DFT results

Compound	Symmetry	Theory	Remark	Result	measured
PbI2/GeSe bilayer	-	r2SCAN+rVV10 with HSE06 band edges	-	CBO (top layer − the bottom layer) -1.08 eV	-
RuAl(100)/PbCl2(101), fit 2	-	r2SCAN+rVV10	-	minimum interfacial distance 2.38 Å; interfacial dipole shift -0.208 eV	-
AgInSe2(101) on top of InGaSb2(100) [zincblende (110)], fit 2	-	r2SCAN+rVV10 with HSE06 band edges	-	VBO (film − the substrate) -0.863 eV; CBO (film − the substrate) -0.0934 eV	-
Li2HfF6	P-31m	r2SCAN	-	bulk modulus 67 GPa	-
NdAlO3(11-20)/BaNb2O6(010)	-	r2SCAN+rVV10	-	work of separation W_sep 1.76 J/m2; minimum interfacial distance 1.81 Å; interfacial dipole shift 0.293 eV	-
MgPd(110)/FePt(100)	-	r2SCAN+rVV10	-	work of separation W_sep 3.33 J/m2; minimum interfacial distance 2.58 Å; contact potential Vc -0.456 eV	-
Ir(111) deposited on Sc2O3(110)	-	r2SCAN+rVV10	this method failed a lab check: a work of adhesion's change between two substrates	work of separation W_sep 1.54 J/m2; work of adhesion Wad (at most 2γ_metal) 1.54 J/m2; Young's contact angle 118 degrees	-
monolayer PtS2 on NbSe2	-	r2SCAN+rVV10	-	unrelaxed work of adhesion 0.331 J/m2; vertical separation dz at the interface 3.05 Å; work function Φ of the contact 5.80 eV; VL shift on addition of the two-dimensional layer -0.0845 eV	-
SrZn2P2(0001)/CdAs2O6(10-10)	-	r2SCAN+rVV10	-	work of separation W_sep 0.818 J/m2; minimum interfacial distance 1.65 Å; interfacial dipole shift -1.58 eV	-
Hf(0001)/hexagonal MoTe2(0001) Schottky contact	-	r2SCAN+rVV10 with HSE06 band edges	this method failed a lab check: a barrier's change between two metals on one substrate	Schottky barrier Φn 0.498 eV; Schottky barrier Φp 0.710 eV	-
BaTiO3/BiScO3 interface, strained to AgNbO3 (001)	-	a dielectric-dependent hybrid with spin–orbit coupling	this method failed a lab check: barrier for electrons	CBO (second layer − the first layer) 1.25 eV	-
monolayer MoSSe (S side down)/ZrC(100)	-	r2SCAN+rVV10	-	unrelaxed work of adhesion 0.642 J/m2; vertical separation dz at the interface 2.97 Å; work function Φ of the contact 4.01 eV; VL shift on addition of the two-dimensional layer -0.165 eV	-
AgInSe2(110)/LaYO3(100)	-	r2SCAN+rVV10	-	work of separation W_sep 1.08 J/m2; minimum interfacial distance 2.07 Å; interfacial dipole shift 1.04 eV	-
Cu(100)/SnF4(001)	-	r2SCAN+rVV10	this method failed a lab check: work of separation	work of separation W_sep 0.605 J/m2	-
Dy/GaAs(001)	-	r2SCAN with HSE06 band edges	this method failed a lab check: a barrier's change between two contacts on one III–V crystal; this method failed a lab check: a barrier's change between two nitrides or other such compounds on Si or Ge; 4f levels left out	Schottky barrier Φn 0.283 eV; Schottky barrier Φp 0.943 eV	Dy on GaAs: Schottky barrier for electrons 0.85 eV (single crystal, (100) face, n-type, I-V)
Mg0.125Zn0.875O/ZnO on GaN(0001)	-	HSE06 with spin–orbit coupling	this method failed a lab check: barrier for holes	VBO (first layer − the second layer) -0.106 eV	-
Mg2Si(110) on top of rhombohedral LaAlO3(10-14)	-	r2SCAN+rVV10 with HSE06 band edges	-	VBO (film − the substrate) 4.25 eV; CBO (film − the substrate) -0.458 eV	-
NbSi2(10-10)/AgInSe2(101) Schottky contact	-	r2SCAN+rVV10 with HSE06 band edges	this method failed a lab check: a barrier's change between two metals on one substrate	Schottky barrier Φn -0.0220 eV; Schottky barrier Φp 0.905 eV	-
Mg(10-11)/CrSi2(10-10)	-	r2SCAN+rVV10	-	minimum interfacial distance 2.60 Å; interfacial dipole shift 0.198 eV	-
film of Al3Tc on a-ZrO2	-	r2SCAN	a learned potential made the glass; this method failed a lab check: effective work function on HfO₂	effective workfunction Φ_eff 3.67 eV	-
CoSi2/InAlP2(001)	-	r2SCAN with HSE06 band edges	this method failed a lab check: a barrier's change between two contacts on one III–V crystal; this method failed a lab check: a barrier's change between two nitrides or other such compounds on Si or Ge	Schottky barrier Φn 1.19 eV; Schottky barrier Φp 1.04 eV	-
Y/CdZnTe2(001)	-	r2SCAN with HSE06 band edges	this method failed a lab check: a barrier's change between two contacts on one III–V crystal; this method failed a lab check: a barrier's change between two nitrides or other such compounds on Si or Ge	Schottky barrier Φn -0.0112 eV; Schottky barrier Φp 1.49 eV	-
Im-3m Nb(100) on Pbca HfO2(010)	-	r2SCAN+rVV10 with HSE06 band edges	this method failed a lab check: a barrier's change between two metals on one substrate	Schottky barrier Φn 1.20 eV; Schottky barrier Φp 4.81 eV	-
P63mc ZnO(0001)A on R-3m AgScO2(0001)	-	r2SCAN+rVV10	-	work of separation W_sep 1.71 J/m2; minimum interfacial distance 2.06 Å; interfacial dipole shift 1.25 eV	-